Calculated properties

HSE06 run on RhSr2RaO5 (Immm, orthorhombic) (remark: doubtful: it includes the strain energy of another functional's geometry) finished: formation energy = -2.16 eV per atom
PBEsol run on Pt4TiZr2Si4 (Immm, orthorhombic) finished: calculated band gap = 0.00 eV
r2SCAN run on ZrSiC2 (P3m1), -0.75% biaxial strain in the (0001) plane finished: lattice constant a = 3.330 Å, lattice constant c = 27.59 Å, density = 4.491 g/cm³, mean distance to the nearest neighbour = 1.962 Å, shortest distance from Si to its first shell of neighbours = 1.847 Å, longest distance from Si to its first shell of neighbours = 2.004 Å
r²SCAN+D3(BJ) run on SbGaCl6 (C2, monoclinic) finished: hole mass (harmonic mean over directions) = 2.570 m_e, median energy of the optical transitions = 6.673 eV
BLYP run on AuCuIn2Sb4 (P3m1) (remark: doubtful) finished: density of states within about 0.2 eV of the Fermi level = 0.462 states/eV per atom
LDA run on tricalcium diphosphide (P6_3/mmc, hexagonal) finished: hole mass (harmonic mean over directions) = 1.466 m_e, median energy of the optical transitions = 3.763 eV
HSE06 run on CrTi4N4 (I4/m, tetragonal) finished: density of states within about 0.2 eV of the Fermi level = 0.352 states/eV per atom, spin polarisation near the Fermi level = -9.18 %, largest spin moment on one atom = 2.700 μB
PET-OMat-S (machine-learned potential) run on Al3Mn4Cr2 (P-3m1, trigonal) finished: elastic constant C44 = 77.50 GPa, Poisson's ratio (Hill average) = 0.251, longitudinal speed of sound in a polycrystal = 6.525 km/s, transverse speed of sound in a polycrystal = 3.761 km/s, elastic Debye temperature = 543.3 K